PBEsol + non-self-consistent spin-orbit coupling on rescaled r2SCAN geometries gives a free-standing 1.14 nm thick (100) film of Rh in Fm-3m (6 atomic layers, 300 K, current along [011]) (remark: not checked against measurements) a ballistic conductance per unit width at E − E_F = -0.2 eV of 26.2 G₀/nm, a ballistic conductance per unit width at E − E_F = -0.1 eV of 25.6 G₀/nm, a ballistic conductance per unit width at E − E_F = +0.1 eV of 24.5 G₀/nm and a ballistic conductance per unit width at E − E_F = +0.2 eV of 25.2 G₀/nm.